Within optPBE-vdW, PdCu₂ in C2/m, No. 12 (at 8 GPa) is found to have a mean density of states in a window of roughly ±0.2 eV centred on E_F of 0.323 states/eV per atom. bismuth niobate in I4₁/a, No. 88 was studied in DFT-r2SCAN, where its effective mass of electrons equals 1.01 m0. Within r2SCAN+D3(BJ)+SOC, Hf₂N₂Se in C2/m, No. 12 is found to have a calculated E_g of 0.9 eV. Within DFT-PBEsol, MgZrRhAl in F-43m, No. 216 is found to have a calculated E_g^dir of 1.115 eV.